At the one-shot HSE06 on r2SCAN+rVV10 orbitals and geometries level, a freestanding (211)-oriented antipolar Pbca Hf0.5Zr0.5O2 thin film with a thickness of 5 cation layers (indexed on a 10.0 × 5.2 × 5.1 Å cell, Hf and Zr in alternate planes, in-plane lattice relaxed, with areas as cut, bare) (remark: not checked against measurements) shows a surface energy per unit area (mean of both faces) of 1.14 J/m^2, an energy above the bulk monoclinic (P21/c) polymorph of 376.2 meV per cation and a parent-crystal ΔE vs. bulk monoclinic (P21/c) of 54.8 meV per cation.
At the RPBE on rescaled PBEsol geometries level, the (597) surface of NiSi2 (fluorite structure, unreconstructed, terrace ending in a whole Si-Ni-Si layer, vicinal to (111), third lowest-energy edge termination in PBEsol at midway chemical potentials, whose least coordinated atom is Ni with 4 neighbours, with 1 fewer Si atom per period than the crystal and its terraces would have) (remark: not checked against measurements) shows a surface energy per unit area (chemical potentials midway between the pure elements' limits) of 1.03 J/m^2.
At the DFT-PBEsol level, the (411) surface of W [Im-3m] (unreconstructed, vicinal to (211)) (remark: not checked against measurements) shows a surface energy per unit area of 4.12 J/m^2. As measured, W (Im-3m) has a mean surface energy of 2.9 J/m².
According to HSE06 on r2SCAN+rVV10 geometries, an isolated slab of 6 cation layers cleaved from bulk Fm-3m fluorite CeO2 parallel to (100) (with 1 × (O replaced by 2 F) on each face per 29 Å² cell) (remark: not checked against measurements) has a surface energy per unit area (mean of both faces, relative to the crystal and free HF and H2O at 0 K) of 0.18 J/m^2, an energy relative to the bulk cubic (fluorite, Fm-3m) phase and free HF and H2O at 0 K of 53.8 meV per cation, a total-energy change per oxygen atom of the bare film replaced by 2 F, with uptake of HF and release of H2O (exothermic if negative) of -2.494 eV, a size of the vacuum-level shift from one face to the other of 0.01 eV and a change in ionization potential relative to the bare film (from the bulk VBM, averaged over both surfaces) of 0.37 eV.
According to LDA on r2SCAN+rVV10 geometries, a Pca2_1 HfO2 (010) slab in vacuum (6 cation layers) (polar axis c, with 2 × (O replaced by 2 F) on each face per 26 Å² cell) (remark: not checked against measurements; it may have no barrier to the lower form; only metastable) has a surface energy per unit area (mean of both faces, relative to the crystal and free HF and H2O at 0 K) of -1.10 J/m^2, an excess energy over the bulk monoclinic (P21/c) polymorph and free HF and H2O molecules at 0 K of -252.8 meV per cation and a size of the vacuum-level shift from one face to the other of 0.00 eV.
At the HSE06 on r2SCAN+rVV10 geometries level, a Pca2_1 ZrO2 (010) slab in vacuum (6 cation layers) (polar axis c, with 2 HF taken up on each face per 27 Å² cell) (remark: not checked against measurements) shows a surface energy per unit area (mean of both faces, relative to the crystal and free HF at 0 K) of -0.83 J/m^2 and an E − E_ref (ref.: bulk monoclinic P21/c with isolated HF at 0 K) of -168.7 meV per cation.
According to LDA on r2SCAN+rVV10 geometries, a freestanding (001)-oriented film of GeO2 in the α-PbO2 structure (Pbcn, 6 cation layers thick) (indexed on a 4.3 × 5.3 × 4.8 Å cell, 2×1 cell, with 5 H2O taken up on each face per 46 Å² cell) (remark: the same calculation in r2SCAN+rVV10 missed its lab check) has a surface energy per unit area (mean of both faces, relative to the crystal and free H2O at 0 K) of -1.39 J/m^2 and a binding energy per adsorbed H2O relative to the pristine film (negative for favorable binding) of -1.694 eV.
According to LDA on r2SCAN+rVV10 geometries, a (100)-cut slab of B1-AlN (Fm-3m) with 8 cationic layers and vacuum on both sides (2×2 cell, with 2 HF taken up on each face per 32 Å² cell) (remark: not checked against measurements; it may have no barrier to the lower form; only metastable) has a surface energy per unit area (mean of both faces, relative to the crystal and free HF at 0 K) of 0.01 J/m^2, an excess energy over bulk wurtzite (space group P63mc) and isolated HF at 0 K of 189.8 meV per cation and a binding energy per adsorbed HF relative to the pristine film (negative for favorable binding) of -1.717 eV.
At the PBEsol on r2SCAN+rVV10 geometries level, a free-standing (10-10) film of 4 cation layers cut from hexagonal (P-3m1) La2O3 (indexed on a 3.9 × 3.9 × 6.1 Å cell, 2×1 cell, with 2 HF taken up on each face per 48 Å² cell) (remark: not checked against measurements) shows a surface energy per unit area (mean of both faces, relative to the crystal and free HF at 0 K) of -0.47 J/m^2 and a relative energy vs. bulk hexagonal P-3m1 phase and free HF at 0 K of -174.9 meV per cation.
At the LDA on rescaled PBEsol geometries level, the (3-1-20) surface of Co [P63/mmc] (unreconstructed, terrace ending in a close pair of planes, vicinal to (10-10), second lowest-energy edge termination in PBEsol, whose least coordinated atom is Co with 5 neighbours) (remark: not checked against measurements) shows a surface energy per unit area of 3.54 J/m^2. Measurements on Co (phase not stated) find a mean surface energy of 2.282 J/m² (high temperature, printed temperature unit doubtful).
According to r2SCAN+rVV10 on rescaled PBEsol geometries, a (11-27)-oriented surface of titanium [P63/mmc, no. 194] (unreconstructed, vicinal to (0001)) (remark: not checked against measurements) has a surface energy per unit area of 2.49 J/m^2. Experimentally, Ti (phase not stated) has a mean surface energy of 1.69 J/m² (at melting point).